Computed values

r²SCAN predicts that Ca2YSnN (P4/mmm) has a DOS at the Fermi level (SOC included) of 0.03 per eV per atom.
r²SCAN gives Ca₃Ir₄Sn₁₃ (Pm3̄n, no. 223) a DOS at the Fermi level (SOC included) of 0.49 per eV per atom.
r²SCAN predicts that Pt₅Ga₃ (Cmmm, no. 65) has a DOS at the Fermi level (SOC included) of 0.34 per eV per atom.
r²SCAN predicts that Ti3TaMn (C2/m) has a DOS at the Fermi level (SOC included) of 0.98 per eV per atom and a cohesive energy including spin-orbit coupling of 4.95 eV per atom.